Formula	Symmetry	Case	Theory	Result
InGa3N4	Pm	Va_Ga[0] defect (site 3 of 3), 32-atom simulation cell, with respect to the elemental phases	PBE	E_form 6.75 eV
InGaN2	Pmc21	(010) surface, 11.8 Å film	HSE06@PBE	ionization potential 5.85 eV